First-principles data

According to rev-vdW-DF2, monolayer H-MoTe2 on a polar CuBiP2S6 monolayer (√3×√3 on 1×1 cells, rotated by 30°, the polar layer strained to fit, the polar layer's dipole away from H-MoTe2, which lies on its side without the Cu) (remark: not checked against measurements) has a valence band offset (H-MoTe2's edge minus the polar layer's) of 1.133 eV, a valence band edge of H-MoTe2 relative to the vacuum below the polar layer of -4.857 eV, a conduction band offset (H-MoTe2's edge minus the polar layer's) of 0.247 eV and a conduction band edge of H-MoTe2 relative to the vacuum below the polar layer of -3.712 eV.